Simulation summary

Crystal	Case	Functional	Remark	Result
the reaction MoCp2Cl2* + O* → Mo(cyclo[CCHCHCHCH])CpCl2* + OH* on Mo(110)	-	r²SCAN+rVV10//rev-vdW-DF2	this method puts whole depositions too far uphill	Δ_rE for separately adsorbed species -2.88 eV
O-precovered Ru(0001) (7.9 × 10¹⁴ O cm⁻²): H2* → 2 H*	lateral cell area: 1.02 nm²	rev-vdW-DF2	not checked against measurements	Δ_rE for separately adsorbed species -0.09 eV
amorphous SiO2 with 4.1 OH per nm²	reaction O-H* + HfI4 → O-HfI3* + HI at a full inhibitor layer of bis(dimethylamino)dimethylsilane (bound by SiMe2(NMe2)2 + H* → SiC4H12N* + C2H7N; 2.1 per nm²), less one molecule per cell,, 1.45 nm² cell	optB88-vdW//r²SCAN+rVV10	not checked against measurements; one patch of a glass that a learned potential made; the reference layer relaxed to a lower form; the separated products may be too high; the slab has a lower form	ΔE_rxn (separated reactants → separated products) -0.40 eV